First-principles data

Mo2SSe2Te3W (No. 8), under biaxial strain of +3% in the (001) plane, other dimensions fixed
functional: rVV10
remark: without LO-TO splitting
top zone-centre optical mode: 337 cm-1

fluorite-type In2Pt, +2.4% biaxial strain parallel to (111)
functional: BLYP
remark: doubtful
energy relative to the unstrained structure: 6.983 meV atom⁻¹